Computed values

trigonal Cd2Hg2SeTe3 [#156]
functional: AM05
remark: doubtful: it includes the strain energy of another functional's geometry
ΔHf: -0.3 eV atom⁻¹

orthorhombic ordered NbS1.5Te0.5 [#31], free-standing 2D crystal, 1-layer
functional: r2SCAN
remark: doubtful: it includes the strain energy of another functional's geometry
ΔHf: -1.0 eV atom⁻¹